Simulation summary

Formula  Space group  System  Functional  Remark  Result
interstitial silicon in the subsurface region of stepped Rh(211)  -  1.4 Si atoms/nm², most stable site 2.15 to 4.3 Å deep  r2SCAN+rVV10 on rescaled rev-vdW-DF2 geometries  the same calculation in rev-vdW-DF2 missed its lab check on pure metals; the slab may have a lower magnetic state; metastable, as a structure with a displaced host atom lies over 1 eV lower  absorption energy (Si taken from solid Si, negative if exothermic) 1.69 eV; energy difference ΔE with respect to Si at the surface adsorption site 4.08 eV
reaction Al(C2H5)(Cp)* → Al(C2H5)* + (Cp)* on Al/Cu-terminated θ-CuAl2(101)  -  -  optB88-vdW//rev-vdW-DF2  this method puts whole depositions too far uphill  reaction energy for separately adsorbed reactants and products 0.00 eV
unmodified RuO2 (110) surface  -  ordered monolayer of the alcohol C12H26O (R-OH → RO* + H*, R = dodecyl, H* on a surface anion), 3.4 molecules per nm², 2 per cell  rev-vdW-DF2  this kind of calculation missed its lab check; r2SCAN+rVV10's magnetism here may be an artefact; such changes were mostly too negative; without spin, though the layer may be magnetic  change in work function after coating (Δφ) -0.68 eV
surface reaction Mo(NH2)(PF3)2(ads) → Mo(NH)(PF3)2(ads) + H(ads) on the Mo/N-terminated (001) plane of β-Mo2N  -  -  rev-vdW-DF2  this method puts whole depositions too far uphill  reaction energy for separately adsorbed reactants and products 0.00 eV
CH3CH2O adsorbate on Ir(111) predosed with 1.9 hfac per square nanometre  -  1.61 nm² cell, hfac: hexafluoroacetylacetonate  r2SCAN+rVV10//rev-vdW-DF2  the same calculation in rev-vdW-DF2 missed its lab check on clean surfaces  ΔE_form with CH4, H2O and H2 gases as the energy reference 1.55 eV
wurtzite AlN  P63mc  interstitial Ti, charge +2, 2 unpaired electrons, no free-carrier scattering, averaged over directions  PBEsol (partly with r2SCAN force constants) + T-matrix and Boltzmann transport  the same calculation in r2SCAN missed its lab check on dopants that give free carriers; the defect's scattering is probably a little low; leaves out scattering by the defect's spin or reorientation  k_L (300 K, defect conc. 1e17 cm⁻³) 312 W/mK; phonon thermal conductivity at 300 K and a defect density of 1 × 10¹⁸ cm⁻³ 305 W/mK; k_L (300 K, defect conc. 1e19 cm⁻³) 258 W/mK; lattice contribution to the thermal conductivity at 300 K with 1 × 10²⁰ defects per cm³ 133 W/mK; κ_lat(300 K) at a defect concentration of 1×10²¹ cm⁻³ 45.8 W/mK
interstitial H in amorphous In-Sc oxide (In:Sc = 5:1)  -  mean over sites  r2SCAN + transition-state theory  a learned potential made the glass; not checked against measurements; in r2SCAN it would probably ionise first at some sites  log₁₀ Γ (Γ in s⁻¹), minimum-barrier H hop between metal sites, charge -1, T = 100 °C 2.1; log₁₀ Γ (Γ in s⁻¹), minimum-barrier H hop between metal sites, charge -1, T = 250 °C 5.2; log₁₀ Γ (Γ in s⁻¹), minimum-barrier H hop between metal sites, charge -1, T = 400 °C 7.0
the reaction Si2Cl6* → SiCl2SiCl3* + Cl* on Si-terminated CoSi2(111) precovered with 5.4 Co per nm²  -  1.12 nm² cell  optB88-vdW//rev-vdW-DF2  the same calculation in rev-vdW-DF2 missed its lab check on clean surfaces' barriers; the saddle is mainly another motion than the bond's breaking  transition-state energy relative to the adsorbed reactant 0.10 eV; apparent activation barrier, referenced to the gas-phase reactant -1.13 eV